Calculated properties

Ca₃FeO₆Ru [R-3c, no. 167] | PBE+U | magnetic moment 0.55 Bohr magnetons per atom
MoReS₄ [P-6m2, no. 187] | DFT (r2SCAN) | magnetic moment 0.15 Bohr magnetons per atom